MnCu4 [I4/m] by DFT-r2SCAN => wavelength (dip in reflectance) 420 nm, reflectance (dip in reflectance) 52 %
KCaHfSbO6 [F-43m] by DFT-r2SCAN => electrons per atom (filled shells, K 3p) 6.0, band centre from the valence band top (filled shells, K 3p) -11.06 eV, electrons per atom (filled shells, Hf 5d) 1.8, band centre from the valence band top (filled shells, Hf 5d) -3.26 eV, electrons per atom (filled shells, Sb 5s) 0.6, band centre from the valence band top (filled shells, Sb 5s) -7.89 eV
Fe2HfIn [Pmma] by DFT-r2SCAN => electrons per atom (filled shells, Fe 3d) 6.8, band centre from the Fermi level (filled shells, Fe 3d) -2.52 eV, electrons per atom (filled shells, Hf 5d) 3.1, band centre from the Fermi level (filled shells, Hf 5d) -2.31 eV, electrons per atom (filled shells, In 5s) 1.1, band centre from the Fermi level (filled shells, In 5s) -6.49 eV
Ca2InSnN [P4/mmm] by DFT-r2SCAN => absorption of a small sphere in water (400 to 700 nm) 19 μm²/μm³, absorption of a small sphere in water (700 to 1350 nm) 5.8 μm²/μm³
Rb3Ga2F9 [P6_3/mmc, No. 194] by DFT-r2SCAN => field gradient Vzz (Ga) 2.43 ×10²¹ V/m², field gradient's asymmetry (Ga) 0.00, quadrupole coupling size (Ga) 10.1 MHz, highest NQR line (Ga) 5.03 MHz
Tl5Pb3Br12 [P-62m, No. 189] by r2SCAN+rVV10 => bulk modulus 16 GPa
Sc3InP [Pm-3m, No. 221] by DFT-r2SCAN => mean Bader basin volume (Sc) 13.6 Å³, mean Bader basin volume (In) 46.6 Å³, mean Bader basin volume (P) 29.1 Å³
RhPt5B3 [C2/m, No. 12] by DFT-r2SCAN => interband ε2 (0.5 eV) 16, interband ε2 (0.75 eV) 14, interband ε2 (1 eV) 23, interband ε2 (1.25 eV) 27, interband ε2 (1.5 eV) 23, interband ε2 (2 eV) 14
Ti4CrIn3 [P4/mmm] by DFT-r2SCAN => site moments (Cr) -0.87 μB
Cs4PoSe [P4/mmm, No. 123] by r2SCAN with spin–orbit coupling => valence spin splitting 0.00 meV, valence spin splitting coefficient α 0.00 eV Å, conduction spin splitting 0.00 meV, conduction spin splitting coefficient α 0.00 eV Å
Ti4Zn3Ga [Pmmm] by DFT-r2SCAN => largest spin moment within a sphere 0.82 μB
CsLi2P [R-3m] by r2SCAN+rVV10 => theoretical least direct gap 0.95 eV
BaIr2Zn2B [P4/mmm, No. 123] by DFT-r2SCAN => reflectance (450 nm) 43 %, reflectance (550 nm) 41 %, reflectance (633 nm) 40 %, reflectance (650 nm) 39 %
MnGaAm3S7 [P63] by DFT-r2SCAN => states at the Fermi level per eV per atom of its element (Mn 3d) 0.16, states at the Fermi level per eV per atom of its element (Ga 4s) 0.005, states at the Fermi level per eV per atom of its element (Ga 4p) 0.011, states at the Fermi level per eV per atom of its element (Am 6d) 0.058, states at the Fermi level per eV per atom of its element (Am 5f) 1.36, states at the Fermi level per eV per atom of its element (S 3p) 0.16
ZrAg2Zn [F-43m, No. 216] by DFT-r2SCAN => absorption of a small sphere in water (400 to 700 nm) 22 μm²/μm³, absorption of a small sphere in water (700 to 1350 nm) 6.5 μm²/μm³
KAu2F7 [C2/c, No. 15] by DFT-r2SCAN => electrons per atom (filled shells, K 3p) 6.0, band centre from the valence band top (filled shells, K 3p) -9.89 eV, electrons per atom (filled shells, Au 5d) 8.6, band centre from the valence band top (filled shells, Au 5d) -2.75 eV, electrons per atom (filled shells, F 2p) 5.6, band centre from the valence band top (filled shells, F 2p) -2.74 eV
Nb2MoPd [P4/mmm] by DFT-r2SCAN => states at the Fermi level per eV per atom of its element (Nb 4d) 1.15, states at the Fermi level per eV per atom of its element (Mo 4d) 0.36, states at the Fermi level per eV per atom of its element (Pd 4d) 0.46
AgCu2SbTe4 [I-42m] by r2SCAN+rVV10 => field gradient Vzz (Sb) 0.86 ×10²¹ V/m², field gradient's asymmetry (Sb) 0.00, quadrupole coupling size (Sb) 11.3 MHz, highest NQR line (Sb) 3.38 MHz, field gradient Vzz (Te) 56.5 ×10²¹ V/m², field gradient's asymmetry (Te) 0.01
Sb3O2S2 [C2/m, No. 12] by r2SCAN+rVV10 => states at the Fermi level per eV per atom of its element (Sb 5s) 0.091, states at the Fermi level per eV per atom of its element (Sb 5p) 0.26, states at the Fermi level per eV per atom of its element (O 2p) 0.060, states at the Fermi level per eV per atom of its element (S 3p) 0.28
Ta3AsS3 [P6_3/m, No. 176] by DFT-r2SCAN => states at Fermi level with spin-orbit coupling 0.38 per eV per atom
C16H8Br2F4N2 [P-1, No. 2] by r2SCAN+rVV10 => formation energy -0.19 eV per atom
Y2MgAu3Al4 [P-4m2] by DFT-r2SCAN => mean Bader basin volume (Y) 16.8 Å³, mean Bader basin volume (Mg) 6.3 Å³, mean Bader basin volume (Au) 35.8 Å³, mean Bader basin volume (Al) 12.7 Å³
KCu7CdO2(SeO3)2Cl9 [C2/m, No. 12] by r2SCAN shifted to the HSE06 gap => refractive index at long wavelengths 1.93, electronic permittivity 3.74, refractive index at 589 nm 2.02, birefringence at long wavelengths 0.024, birefringence at 589 nm 0.048, Abbe number 11
CuMnVO4 [Cmcm, No. 63] by r2SCAN+U shifted to the HSE06 gap => refractive index at long wavelengths 2.41, electronic permittivity 5.79, refractive index at 589 nm 2.67, birefringence at long wavelengths 0.414, birefringence at 589 nm 0.684, onset of direct absorption at 1 per μm 2.52 eV